Computed values

formula  case  method  remark  result
an isolated pair of neutral Al and Ar atoms  lowest electronic state found, relative to the separate atoms  scalar-relativistic CCSD(T)  not checked against measurements  interaction energy at a separation of 0.125 Å 11711.7 eV; interaction energy at a separation of 0.15 Å 8562.0 eV; interaction energy at a separation of 0.2 Å 4958.6 eV; interaction energy at a separation of 0.25 Å 3117.8 eV; interaction energy at a separation of 0.35 Å 1521.3 eV; interaction energy at a separation of 0.4 Å 1135.0 eV
Cl + Mn system (two neutral atoms in free space)  lowest state found, referenced to the free atoms  scalar-relativistic PBE0  not checked against measurements  interaction energy at a separation of 0.2 Å 8140.3 eV; interaction energy at a separation of 0.25 Å 5154.9 eV; interaction energy at a separation of 0.3 Å 3374.3 eV; interaction energy at a separation of 0.35 Å 2295.6 eV; interaction energy at a separation of 0.4 Å 1605.3 eV; interaction energy at a separation of 0.45 Å 1151.0 eV
an isolated pair of neutral Kr and Rb atoms  lowest electronic state found, relative to the separate atoms  scalar-relativistic ωB97M-V  not checked against measurements  interaction energy at a separation of 2.2 Å 4.286 eV; interaction energy at a separation of 2.4 Å 2.232 eV; interaction energy at a separation of 2.6 Å 1.149 eV; interaction energy at a separation of 2.8 Å 0.588 eV; interaction energy at a separation of 3 Å 0.305 eV; interaction energy at a separation of 3.25 Å 0.141 eV
Mn + Zn system (two neutral atoms in free space)  lowest state found, referenced to the free atoms  scalar-relativistic MP2  not checked against measurements  interaction energy at a separation of 0.6 Å 635.8 eV; interaction energy at a separation of 0.7 Å 366.1 eV; interaction energy at a separation of 0.8 Å 223.7 eV; interaction energy at a separation of 0.9 Å 140.2 eV; interaction energy at a separation of 1 Å 87.51 eV; interaction energy at a separation of 1.1 Å 56.51 eV
Sb + I system (two neutral atoms in free space)  lowest state found, referenced to the free atoms  scalar-relativistic PBE0  not checked against measurements  interaction energy at a separation of 2.4 Å -1.831 eV
Ag + Sb system (two neutral atoms in free space)  lowest state found, referenced to the free atoms  scalar-relativistic Hartree-Fock  not checked against measurements  interaction energy at a separation of 1.4 Å 49.75 eV; interaction energy at a separation of 1.5 Å 32.49 eV; interaction energy at a separation of 1.6 Å 21.28 eV; interaction energy at a separation of 1.8 Å 9.072 eV; interaction energy at a separation of 2 Å 3.625 eV; interaction energy at a separation of 2.2 Å 1.151 eV
an isolated pair of neutral Zn and In atoms  lowest electronic state found, relative to the separate atoms  scalar-relativistic Hartree-Fock  not checked against measurements  interaction energy at a separation of 1.3 Å 44.01 eV; interaction energy at a separation of 1.4 Å 28.93 eV; interaction energy at a separation of 1.5 Å 19.38 eV; interaction energy at a separation of 1.6 Å 13.21 eV; interaction energy at a separation of 1.8 Å 6.503 eV; interaction energy at a separation of 2 Å 3.273 eV
an isolated pair of neutral Al and Mn atoms  lowest electronic state found, relative to the separate atoms  scalar-relativistic Hartree-Fock  not checked against measurements  interaction energy at a separation of 0.15 Å 11086.4 eV; interaction energy at a separation of 0.2 Å 6330.6 eV; interaction energy at a separation of 0.25 Å 4019.9 eV; interaction energy at a separation of 0.3 Å 2710.6 eV; interaction energy at a separation of 0.35 Å 1831.4 eV; interaction energy at a separation of 0.4 Å 1273.2 eV
Ar + In system (two neutral atoms in free space)  lowest state found, referenced to the free atoms  scalar-relativistic PBE0  not checked against measurements  interaction energy at a separation of 3.25 Å 0.033 eV
an isolated pair of neutral Ni and Sr atoms  lowest electronic state found, relative to the separate atoms  scalar-relativistic Hartree-Fock  not checked against measurements  interaction energy at a separation of 0.25 Å 10808.1 eV; interaction energy at a separation of 0.3 Å 7072.5 eV; interaction energy at a separation of 0.35 Å 4691.0 eV; interaction energy at a separation of 0.4 Å 3262.1 eV; interaction energy at a separation of 0.45 Å 2347.0 eV; interaction energy at a separation of 0.5 Å 1709.4 eV
Na + Bi system (two neutral atoms in free space)  lowest state found, referenced to the free atoms  scalar-relativistic PBE0  not checked against measurements; lacks spin-orbit coupling, which matters here  interaction energy at a separation of 1.5 Å 16.76 eV; interaction energy at a separation of 1.6 Å 11.92 eV; interaction energy at a separation of 1.8 Å 5.920 eV; interaction energy at a separation of 2 Å 2.770 eV; interaction energy at a separation of 2.2 Å 0.801 eV; interaction energy at a separation of 2.4 Å -0.297 eV
Mn + Mo system (two neutral atoms in free space)  lowest state found, referenced to the free atoms  scalar-relativistic CCSD(T)  not checked against measurements  interaction energy at a separation of 0.7 Å 527.6 eV; interaction energy at a separation of 0.8 Å 290.6 eV; interaction energy at a separation of 0.9 Å 165.0 eV; interaction energy at a separation of 1 Å 95.69 eV; interaction energy at a separation of 1.1 Å 55.62 eV; interaction energy at a separation of 1.2 Å 31.71 eV
As + Xe system (two neutral atoms in free space)  lowest state found, referenced to the free atoms  scalar-relativistic CCSD(T)  not checked against measurements  interaction energy at a separation of 0.8 Å 535.4 eV; interaction energy at a separation of 0.9 Å 332.9 eV; interaction energy at a separation of 1 Å 215.1 eV; interaction energy at a separation of 1.1 Å 144.2 eV; interaction energy at a separation of 1.2 Å 98.96 eV; interaction energy at a separation of 1.3 Å 68.70 eV
Li + Cu system (two neutral atoms in free space)  lowest state found, referenced to the free atoms  scalar-relativistic MP2  not checked against measurements  interaction energy at a separation of 0.3 Å 729.6 eV; interaction energy at a separation of 0.35 Å 494.4 eV; interaction energy at a separation of 0.4 Å 349.6 eV; interaction energy at a separation of 0.45 Å 255.8 eV; interaction energy at a separation of 0.5 Å 191.7 eV; interaction energy at a separation of 0.6 Å 110.9 eV
an isolated pair of neutral Sb and Ta atoms  lowest electronic state found, relative to the separate atoms  scalar-relativistic LDA  not checked against measurements  interaction energy at a separation of 0.9 Å 443.1 eV; interaction energy at a separation of 1 Å 280.7 eV
K + Sr system (two neutral atoms in free space)  lowest state found, referenced to the free atoms  scalar-relativistic ωB97M-V  not checked against measurements  interaction energy at a separation of 0.6 Å 771.1 eV; interaction energy at a separation of 0.7 Å 487.9 eV; interaction energy at a separation of 0.8 Å 321.2 eV; interaction energy at a separation of 0.9 Å 214.1 eV; interaction energy at a separation of 1 Å 144.3 eV; interaction energy at a separation of 1.1 Å 100.4 eV
Li + Ar system (two neutral atoms in free space)  lowest state found, referenced to the free atoms  scalar-relativistic r2SCAN  not checked against measurements  interaction energy at a separation of 1.2 Å 12.06 eV; interaction energy at a separation of 1.3 Å 8.088 eV; interaction energy at a separation of 1.4 Å 5.398 eV; interaction energy at a separation of 1.5 Å 3.596 eV; interaction energy at a separation of 1.6 Å 2.400 eV; interaction energy at a separation of 1.8 Å 1.093 eV
C + P system (two neutral atoms in free space)  lowest state found, referenced to the free atoms  scalar-relativistic Hartree-Fock  not checked against measurements  interaction energy at a separation of 0.3 Å 976.5 eV; interaction energy at a separation of 0.35 Å 678.0 eV; interaction energy at a separation of 0.4 Å 481.6 eV; interaction energy at a separation of 0.45 Å 350.3 eV; interaction energy at a separation of 0.5 Å 261.0 eV; interaction energy at a separation of 0.6 Å 155.2 eV
Mn + Ta system (two neutral atoms in free space)  lowest state found, referenced to the free atoms  scalar-relativistic r2SCAN  not checked against measurements  interaction energy at a separation of 0.7 Å 661.1 eV; interaction energy at a separation of 0.8 Å 365.1 eV; interaction energy at a separation of 0.9 Å 206.1 eV
Cr + In system (two neutral atoms in free space)  lowest state found, referenced to the free atoms  scalar-relativistic MP2  not checked against measurements  interaction energy at a separation of 0.7 Å 592.0 eV; interaction energy at a separation of 0.8 Å 356.7 eV; interaction energy at a separation of 0.9 Å 226.8 eV; interaction energy at a separation of 1 Å 149.5 eV; interaction energy at a separation of 1.1 Å 100.5 eV; interaction energy at a separation of 1.4 Å 30.84 eV
an isolated pair of neutral Al and Cd atoms  lowest electronic state found, relative to the separate atoms  scalar-relativistic PBE0  not checked against measurements  interaction energy at a separation of 0.5 Å 1179.7 eV; interaction energy at a separation of 0.6 Å 676.8 eV; interaction energy at a separation of 0.7 Å 416.4 eV; interaction energy at a separation of 0.8 Å 267.5 eV; interaction energy at a separation of 0.9 Å 168.2 eV; interaction energy at a separation of 1 Å 105.2 eV
F + Nb system (two neutral atoms in free space)  lowest state found, referenced to the free atoms  scalar-relativistic LDA  not checked against measurements  interaction energy at a separation of 0.2 Å 7059.6 eV; interaction energy at a separation of 0.25 Å 4423.2 eV; interaction energy at a separation of 0.3 Å 2886.1 eV; interaction energy at a separation of 0.35 Å 1958.8 eV; interaction energy at a separation of 0.4 Å 1380.6 eV; interaction energy at a separation of 0.45 Å 1005.1 eV
C + Mo system (two neutral atoms in free space)  lowest state found, referenced to the free atoms  scalar-relativistic MP2  not checked against measurements  interaction energy at a separation of 1.5 Å -4.567 eV
B + Zr system (two neutral atoms in free space)  lowest state found, referenced to the free atoms  scalar-relativistic r2SCAN  not checked against measurements; r2SCAN's free Zr atom has a configuration that isn't the lowest in CCSD(T)  interaction energy at a separation of 1.3 Å 6.315 eV; interaction energy at a separation of 1.4 Å 2.754 eV; interaction energy at a separation of 1.5 Å 0.481 eV; interaction energy at a separation of 1.6 Å -0.931 eV; interaction energy at a separation of 1.8 Å -2.253 eV
Rh + La system (two neutral atoms in free space)  lowest state found, referenced to the free atoms  scalar-relativistic ωB97M-V  not checked against measurements  interaction energy at a separation of 0.35 Å 9251.6 eV; interaction energy at a separation of 0.4 Å 6415.4 eV; interaction energy at a separation of 0.45 Å 4625.6 eV; interaction energy at a separation of 0.5 Å 3410.6 eV; interaction energy at a separation of 0.6 Å 1905.1 eV; interaction energy at a separation of 0.7 Å 1098.4 eV
Re + Pb system (two neutral atoms in free space)  lowest state found, referenced to the free atoms  scalar-relativistic PBE0  not checked against measurements; lacks spin-orbit coupling, which matters here  interaction energy at a separation of 1.2 Å 148.8 eV; interaction energy at a separation of 1.3 Å 98.24 eV; interaction energy at a separation of 1.4 Å 65.32 eV; interaction energy at a separation of 1.5 Å 43.24 eV; interaction energy at a separation of 1.6 Å 28.54 eV; interaction energy at a separation of 1.8 Å 11.06 eV
an isolated pair of neutral V and Zr atoms  lowest electronic state found, relative to the separate atoms  scalar-relativistic PBE0  not checked against measurements  interaction energy at a separation of 0.6 Å 881.6 eV; interaction energy at a separation of 0.7 Å 520.3 eV; interaction energy at a separation of 0.8 Å 302.5 eV; interaction energy at a separation of 0.9 Å 177.9 eV; interaction energy at a separation of 1 Å 107.8 eV; interaction energy at a separation of 1.1 Å 64.60 eV
Sr + Os system (two neutral atoms in free space)  lowest state found, referenced to the free atoms  scalar-relativistic ωB97M-V  not checked against measurements; lacks spin-orbit coupling, which matters here  interaction energy at a separation of 1.8 Å 4.234 eV; interaction energy at a separation of 2 Å 1.050 eV; interaction energy at a separation of 2.2 Å -0.009 eV
C + As system (two neutral atoms in free space)  lowest state found, referenced to the free atoms  scalar-relativistic r2SCAN  not checked against measurements  interaction energy at a separation of 1.5 Å -3.748 eV
Be + Xe system (two neutral atoms in free space)  lowest state found, referenced to the free atoms  scalar-relativistic CCSD(T)  not checked against measurements; less sure, as one determinant describes the pair poorly  interaction energy at a separation of 0.5 Å 513.3 eV
an isolated pair of neutral Ba and Re atoms  lowest electronic state found, relative to the separate atoms  scalar-relativistic r2SCAN  not checked against measurements  interaction energy at a separation of 0.4 Å 8780.3 eV; interaction energy at a separation of 0.45 Å 6089.0 eV; interaction energy at a separation of 0.5 Å 4375.5 eV; interaction energy at a separation of 0.6 Å 2414.0 eV; interaction energy at a separation of 0.7 Å 1387.0 eV; interaction energy at a separation of 0.8 Å 823.6 eV
V + Re system (two neutral atoms in free space)  lowest state found, referenced to the free atoms  scalar-relativistic MP2  not checked against measurements; lacks spin-orbit coupling, which matters here; far from CCSD(T), as second order isn't enough  interaction energy at a separation of 1.2 Å 33.54 eV; interaction energy at a separation of 1.3 Å 13.83 eV; interaction energy at a separation of 1.4 Å 1.762 eV; interaction energy at a separation of 1.5 Å -5.415 eV; interaction energy at a separation of 1.6 Å -9.267 eV